* CdTlRbCl6 (P312, no. 149): r2SCAN+rVV10 shifted to the HSE06 gap refractive index extrapolated to infinite wavelength 1.76, high-frequency dielectric constant ε_∞ 3.08, n at 589 nm 1.80, optical anisotropy Δn in the long-wavelength limit 0.015, Δn at 589 nm 0.019, reciprocal dispersive power 23
* KCoCdH6 (P312): r2SCAN shifted to the HSE06 gap refractive index extrapolated to infinite wavelength 1.84, high-frequency dielectric constant ε_∞ 3.39, n at 589 nm 1.88, optical anisotropy Δn in the long-wavelength limit 0.159, Δn at 589 nm 0.180, reciprocal dispersive power 29